* corundum (Al<sub>2</sub>O<sub>3</sub>), Al-site Na, charge 0, spin 1, about C1 symmetry, nucleus: Al with 6 O at 1.78 to 2.03 Å, 1.96 Å from the atom with the most spin, mean of 2 alike: PBEsol on HSE06 geometries ²⁷Al nuclear quadrupole coupling constant (NQCC) 4.43 MHz, integrated spin magnetization in the atom's Voronoi volume -0.005 electrons
* AlN, complex formed by Al-site Ti and Al-site Sc, charge -1, spin 1, about Cs symmetry, nucleus: Al with 4 N at 1.85 to 1.92 Å, 3.27 Å from the atom with the most spin, mean of 2 alike: r2SCAN on HSE06 geometries ²⁷Al nuclear quadrupole coupling constant (NQCC) -4.51 MHz, integrated spin magnetization in the atom's Voronoi volume 0.005 electrons